First-principles data

Crystal & System & Theory & Remark & ¹⁷O quadrupole coupling constant (C_Q) [MHz] \\
\hline
amorphous InGaZnO4 of low density (5.24 g/cm³) & O atom (bonded to 1 Ga and 3 Zn at 1.85 to 2.43 Å), defect-free, quenched sample 3 & LAK on r2SCAN geometries & such values missed their lab check; a learned potential made the glass & 3.86 \\